Computed values

LaPd6Si4 in P-6m2, Ga substituting for Si (9-fold site), 1 in 12 by r²SCAN+rVV10 => substitutional energy -0.07 eV
InGa4Al3N8 in Pm by HSE06 => theoretical largest spacing between adjacent energy levels near the Fermi level 3.200 eV, theoretical E_gap (HOMO-LUMO) 3.200 eV
TlFeBr3 in Pnma, (001) surface, 7.5 Å film by r2SCAN => γ_surf 0.13 J/m2
SrCuGe in I4_1md by r2SCAN => theoretical Eg 0.00 eV